Ge6Pt7Zr4 (#229), under 10 GPa pressure by r2SCAN => density of electronic states g(E) within roughly 0.4 eV on either side of the Fermi level 0.683 states/eV per atom
In3S4 (#227), uniaxial strain ε = +0.5% along [001] by BLYP => density of electronic states g(E) within roughly 0.4 eV on either side of the Fermi level 0.336 states/eV per atom
C3Fe6N2 (#166), under 6 GPa pressure by HSE06 => density of electronic states g(E) within roughly 0.4 eV on either side of the Fermi level 0.249 states/eV per atom
Ga13P2 (#166) by LDA => density of electronic states g(E) within roughly 0.4 eV on either side of the Fermi level 0.398 states/eV per atom